PtPdSi2 (Pmc21, no. 26) | PBE | mean atomic volume 15.2 Å³ per atom
CoPt2Al2(010) slab (Imm2, no. 44), 7.4 Å film | PBE | ⟨d_NN⟩ 2.448 Å | z_max − z_min of the slab's atomic positions 6.001 Å | shortest interatomic contact 2.382 Å
Na2BaSnO4 (P-1) | LAK | calculated VBM–CBM gap 2.13 eV
rucklidgeite (PbBi2Te4), two-dimensional crystal, 2 layers | r2SCAN+rVV10 | IP 5.27 eV
CuPt-ordered InAs0.5Sb0.5(11-20) slab (R3m, no. 160), 8.9 Å film | r2SCAN | IP 4.96 eV
MgCd2Zn3O6 (P31m, no. 157) | MACE-MPA-0 (machine-learned potential) | transverse acoustic velocity v_T in polycrystalline form 2.338 km/s | Debye temperature from elastic constants 327.3 K
Ta2NbC3(10-10) slab (P-3m1, no. 164), 8.2 Å film | SevenNet-0 (machine-learned potential) | surface formation energy 3.12 J/m²
ordered Sn0.5Ge0.5O2 (P-421m, no. 113) | PBE (remark: doubtful: it includes the strain energy of another functional's geometry) | formation energy from the elements -1.58 eV/atom
MgZnGeO4 (C2/m, no. 12) | rigid-ion Morse (force field) | mean atomic volume 11.2 Å³ per atom
rutile titanium(IV) oxide(110) slab, 12.9 Å film | PBEsol | calculated minimum vertical band gap 2.043 eV; vs observed: bulk TiO2 (rutile, P42/mnm): smallest direct gap = 3.2 eV
InS (P63/mmc), sheet, 2 layers | r2SCAN+D4 | IP 6.38 eV
ordered Sn0.75Ge0.25(001) slab (C2/c, no. 15), 6.0 Å film | PBEsol | vacuum work function 4.30 eV
Fe2Ni (Cmme), (110) surface, 3.5 Å film | r2SCAN (remark: doubtful: it includes the strain energy of another functional's geometry) | surface formation energy 2.44 J/m²
Zn2NCl (R3m, no. 160) | PET-OMat-S+D3(BJ) (machine-learned potential) | lowest zone-centre optic mode frequency (negative when imaginary) 66.58 cm-1
ZrWC2 (P-6m2, no. 187) | MACE-MPA-0 (machine-learned potential) | mean atomic volume 11.2 Å³ per atom
Na2CuTiS4 (P-6m2, no. 187) | PBEsol | DOS near E_F (about ±0.4 eV) 0.537 states/eV per atom
potassium chloropalladite (P4/mmm, no. 123), neutral missing chlorine atom, 28-atom cell, from the pure elements | r2SCAN | E_f 2.56 eV
Hf2Ta3C5 (C2/m, no. 12), neutral missing carbon atom (next to 3 Hf and 3 Ta), 30-atom cell | PBE | DOS near E_F (about ±0.4 eV) 0.269 states/eV per atom
ordered W0.75Mo0.25STe0.75Se0.25 (Pm, no. 6) | LDA | directionally averaged hole effective mass (harmonic mean) 1.202 m0
ordered AlSe0.5S0.5 (P63mc, no. 186), two-dimensional crystal, 3 layers | optB88-vdW | calculated minimum vertical band gap 2.471 eV
Zr2InC MAX phase(11-20) slab, 5.0 Å film | PBEsol | vacuum work function 3.61 eV
Si3CSn2 (Imm2) | vdW-DF-cx (remark: doubtful: it includes the strain energy of another functional's geometry) | formation energy from the elements 0.45 eV/atom
OsSi (R3), under +1% of biaxial strain in the (111) plane | HSEsol | calculated largest eigenvalue gap in the neighborhood of the Fermi level 1.123 eV | calculated highest occupied to lowest unoccupied eigenvalue gap 1.123 eV; vs observed: unstrained OsSi (P213): band gap = 0.34 eV (direct)
α-quartz silicon(IV) oxide(0001) slab (P3221, no. 154), 7.4 Å film | PBE+D3(BJ) | electron affinity 4.46 eV; vs observed: SiO2 (amorphous): electron affinity = 0.9 eV (298 K)